In-Zn-O in the amorphous phase (In:Zn at. ratio 1:2), Zn atom (bonded to 5 O; to 4 O without the defect; 2.56 Å from the defect) at interstitial H (charge +1; as a hydroxyl; nearest metals Zn at 2.4 Å, Zn at 2.5 Å, Zn at 2.6 Å, Zn at 2.7 Å and In at 2.7 Å) / HSE06 on r2SCAN geometries (remark: such values missed their lab check; a learned potential made the glass; the sign means little, as η is near 1) / zinc-67 quadrupolar coupling C_Q -12.4 MHz
amorphous oxide with a metal composition of In:Ga:Zn = 2:3:1, Zn atom (neighbours O at 2.05, 2.10, 2.12 and 2.14 Å; H at 1.74 Å; nearest metal Ga at 2.87 Å; 1.74 Å from the defect) at interstitial H (charge -1; as H on metal; nearest metals Zn at 1.7 Å, Zn at 2.0 Å, In at 2.4 Å, In at 2.8 Å and Ga at 3.6 Å) / r²SCAN (remark: such values missed their lab check; a learned potential made the glass; usually not the lowest form at this charge; includes a lasting rearrangement of the glass) / zinc-67 quadrupolar coupling C_Q 12.8 MHz / electric field gradient asymmetry parameter 0.59
amorphous oxide with a metal composition of In:Ga:Zn = 2:1:3, Zn atom (neighbours O at 2.01, 2.01, 2.04, 2.11 and 2.16 Å; nearest metal Zn at 2.92 Å; 2.62 Å from the defect) at interstitial H (charge +1; as a hydroxyl; nearest metals Zn at 2.3 Å, Zn at 2.5 Å, Zn at 2.5 Å, Zn at 2.6 Å and Ga at 2.8 Å) / LAK on r2SCAN geometries (remark: such values missed their lab check; a learned potential made the glass) / zinc-67 quadrupolar coupling C_Q 14.1 MHz / electric field gradient asymmetry parameter 0.73
Ga-Zn-O in the amorphous phase (Ga:Zn at. ratio 5:1), Zn atom (bonded to 5 O at 2.01 to 2.17 Å), melt-quench model no. 4, without defects / r²SCAN (remark: such values missed their lab check; a learned potential made the glass) / zinc-67 quadrupolar coupling C_Q 14.8 MHz / electric field gradient asymmetry parameter 0.73
In-Zn-O in the amorphous phase (In:Zn at. ratio 1:3), Zn atom (bonded to 5 O; to 4 O without the defect; 3.92 Å from the defect) at an O vacancy with one H 2.4 Å away (charge -1; as H on metal; the missing O was bonded to 1 In and 3 Zn; the metals nearest to the vacant site are In at 1.7 Å, Zn at 1.8 Å, Zn at 2.0 Å, Zn at 2.3 Å and In at 3.3 Å) / r²SCAN (remark: such values missed their lab check; a learned potential made the glass; it may ionize in a larger cell; metals trap two of the electrons, and in HSE06 such forms are almost never as stable as charge +1) / zinc-67 quadrupolar coupling C_Q -21.1 MHz / electric field gradient asymmetry parameter 0.69
Ga-Zn-O in the amorphous phase (Ga:Zn at. ratio 1:2), Zn atom (bonded to 4 O; 3.63 Å from the defect) at an O vacancy (charge 0; the missing O was bonded to 1 Ga and 2 Zn; nearest metals Ga at 1.5 Å, Zn at 1.5 Å, Zn at 1.9 Å, Ga at 3.0 Å and Zn at 3.3 Å) / LAK on r2SCAN geometries (remark: such values missed their lab check; a learned potential made the glass) / zinc-67 quadrupolar coupling C_Q 25.8 MHz
amorphous In-Ga-Zn oxide (In:Ga:Zn = 1:1:2), Zn atom (bonded to 4 O; 3.10 Å from the defect) at an O vacancy holding one H (charge -1; as H on metal; the missing O was bonded to 1 In and 3 Zn; nearest metals Zn at 1.7 Å, In at 1.8 Å, Zn at 2.2 Å, Zn at 2.5 Å and Zn at 3.5 Å) / r²SCAN (remark: such values missed their lab check; a learned potential made the glass; it may ionize in a larger cell; metals trap two of the electrons, and in HSE06 such forms are almost never as stable as charge +1) / zinc-67 quadrupolar coupling C_Q -21.0 MHz / electric field gradient asymmetry parameter 0.67
amorphous oxide with a metal composition of In:Ga:Zn = 1:3:6, Zn atom (bonded to 4 O; 2.45 Å from the defect) at an O vacancy holding two H (charge +2; as one H on metal and a hydroxyl; the missing O was bonded to 4 Zn; nearest metals Zn at 1.8 Å, Zn at 2.1 Å, Zn at 2.7 Å, Zn at 2.9 Å and Ga at 3.5 Å) / r²SCAN (remark: such values missed their lab check; a learned potential made the glass) / zinc-67 quadrupolar coupling C_Q 28.7 MHz / electric field gradient asymmetry parameter 0.62
Ga-Zn-O in the amorphous phase (Ga:Zn at. ratio 1:5), Zn atom (bonded to 4 O; 3.07 Å from the defect) at an O vacancy holding one H (charge +1; as H on metal; the missing O was bonded to 5 Zn; nearest metals Zn at 1.9 Å, Zn at 2.3 Å, Zn at 2.3 Å, Zn at 2.4 Å and Zn at 2.7 Å) / LAK on r2SCAN geometries (remark: such values missed their lab check; a learned potential made the glass) / zinc-67 quadrupolar coupling C_Q 19.6 MHz
In-Zn-O in the amorphous phase (In:Zn at. ratio 5:1), Zn atom (bonded to 4 O at 1.97 to 2.09 Å), melt-quench model no. 3, without defects / r²SCAN (remark: such values missed their lab check; a learned potential made the glass) / zinc-67 quadrupolar coupling C_Q -21.8 MHz / electric field gradient asymmetry parameter 0.84
Ga-Zn-O in the amorphous phase (Ga:Zn at. ratio 1:1), Zn atom (bonded to 4 O; 3.86 Å from the defect) at interstitial H (charge -1; as a hydroxyl; nearest metals Zn at 2.2 Å, Zn at 2.3 Å, Zn at 2.4 Å, Zn at 2.5 Å and Zn at 2.8 Å) / r²SCAN (remark: such values missed their lab check; a learned potential made the glass; metals trap two of the electrons; includes a lasting rearrangement of the glass) / zinc-67 quadrupolar coupling C_Q -17.9 MHz / electric field gradient asymmetry parameter 0.18
amorphous oxide with a metal composition of In:Ga:Zn = 5:1:3, Zn atom (bonded to 4 O; 2.98 Å from the defect) at an O vacancy (charge +2; the missing O was bonded to 2 In and 2 Zn; nearest metals In at 2.1 Å, Zn at 2.4 Å, In at 2.5 Å, Zn at 2.7 Å and Zn at 2.9 Å) / r²SCAN (remark: such values missed their lab check; a learned potential made the glass; includes a lasting rearrangement of the glass) / zinc-67 quadrupolar coupling C_Q -18.8 MHz / electric field gradient asymmetry parameter 0.42
In-Zn-O in the amorphous phase (In:Zn at. ratio 1:1), Zn atom (bonded to 4 O; 3.92 Å from the defect) at an O vacancy holding one H (charge +1; as H on metal; the missing O was bonded to 3 In; nearest metals In at 1.9 Å, In at 2.3 Å, In at 2.6 Å, Zn at 3.3 Å and Zn at 3.3 Å) / r²SCAN (remark: such values missed their lab check; a learned potential made the glass; includes a lasting rearrangement of the glass) / zinc-67 quadrupolar coupling C_Q 35.1 MHz / electric field gradient asymmetry parameter 0.19
amorphous oxide with a metal composition of In:Ga:Zn = 1:1:4, Zn atom (bonded to 4 O at 1.91 to 2.08 Å), melt-quench model no. 6, without defects / HSE06 on r2SCAN geometries (remark: such values missed their lab check; a learned potential made the glass) / zinc-67 quadrupolar coupling C_Q 22.8 MHz
amorphous Ga-Zn oxide (Ga:Zn = 2:1), Zn atom (bonded to 5 O; to 4 O without the defect; 3.29 Å from the defect) at an O vacancy holding two H (charge 0; as two H on metals; the missing O was bonded to 2 Ga and 2 Zn; nearest metals Ga at 2.2 Å, Ga at 2.4 Å, Zn at 2.5 Å, Zn at 2.6 Å and Ga at 3.6 Å) / LAK on r2SCAN geometries (remark: such values missed their lab check; a learned potential made the glass) / zinc-67 quadrupolar coupling C_Q -19.3 MHz
amorphous InGaZnO4, Zn atom (bonded to 4 O; 3.24 Å from the defect) at an O vacancy with one H 3.4 Å away (charge -1; as H on metal; the missing O was bonded to 3 In and 1 Ga; the metals nearest to the vacant site are Ga at 1.5 Å, Zn at 1.9 Å, Ga at 2.2 Å, Zn at 3.2 Å and Ga at 3.3 Å) / r²SCAN (remark: such values missed their lab check; a learned potential made the glass; metals trap two of the electrons, and in HSE06 such forms are almost never as stable as charge +1) / zinc-67 quadrupolar coupling C_Q 30.6 MHz / electric field gradient asymmetry parameter 0.29